[DFT-r2SCAN] Zr6NbN8 (#38), ISPIN = 1: ΔH_f = -1.78 eV atom⁻¹
[DFT-r2SCAN] Li3Ba2NbN4 (C2/c): ΔH_f = -0.99 eV atom⁻¹
[DFT-r2SCAN] MgNb4Se8 (F-43m): ΔH_f = -1.05 eV atom⁻¹
[DFT-r2SCAN] LiAlSi (#216): ΔH_f = -0.25 eV atom⁻¹
[DFT-r2SCAN] Nb6IrSi (#115): ΔH_f = -0.45 eV atom⁻¹
[DFT-r2SCAN] Na5Ca4V4O16F (#82): ΔH_f = -2.85 eV atom⁻¹
[DFT-r2SCAN] CoPtP4 (P21/c): ΔH_f = -0.54 eV atom⁻¹
[DFT-r2SCAN] Dy2Ni2PbSb (#115): ΔH_f = -0.75 eV atom⁻¹
[rev-vdW-DF2] ZrHI3 (#46): ΔH_f = -0.77 eV atom⁻¹
[DFT-HSE06] BiMgSiBO6 (#14): ΔH_f = -2.34 eV atom⁻¹
[r2SCAN+rVV10] InMo3Tc3Se8 (#146): ΔH_f = -0.62 eV atom⁻¹
[DFT-r2SCAN] Ni3InGa2 (#191): ΔH_f = -0.32 eV atom⁻¹
[r2SCAN+rVV10] NaGaBiSb3 (#62): ΔH_f = -0.19 eV atom⁻¹
[HSE06+D3] PbSbSeSF (#12): ΔH_f = -0.95 eV atom⁻¹
[DFT-HSE06] CsCuGeSe3 (#90): ΔH_f = -0.67 eV atom⁻¹
[DFT-r2SCAN] CuF2 (P42/mnm): ΔH_f = -1.81 eV atom⁻¹; vs experiment: CuF2 (P21/c): formation enthalpy = -542.7 kJ/mol (298 K)
[DFT-r2SCAN] Si16C15N (#217): ΔH_f = -0.31 eV atom⁻¹
[DFT-r2SCAN] BaB4O7 (R32): ΔH_f = -2.70 eV atom⁻¹
[DFT-r2SCAN] MnIr2Se4 (#12): ΔH_f = -0.48 eV atom⁻¹
[r2SCAN+rVV10] HgGa2S2 (P-3m1): ΔH_f = -0.55 eV atom⁻¹
[DFT-r2SCAN] TiTaB2 (#47): ΔH_f = -0.85 eV atom⁻¹
[DFT-r2SCAN] BaGa4Te7 (#31): ΔH_f = -0.70 eV atom⁻¹
[r2SCAN+rVV10] Na2TiOS2 (#14): ΔH_f = -1.94 eV atom⁻¹
[PBE0] BaCa(O2)2 (#2): ΔH_f = -1.91 eV atom⁻¹